Computed values

formula  system  theory  remark  ¹⁷O C_Q [MHz]  quadrupole asymmetry parameter η
a-InGaZnO4 (low density, 4.75 g/cc)  O atom (bonded to 1 In, 1 Ga and 2 Zn at 1.86 to 2.31 Å), defect-free, quenched sample 5  DFT (r2SCAN)  such values missed their lab check; a learned potential made the glass  3.45  0.68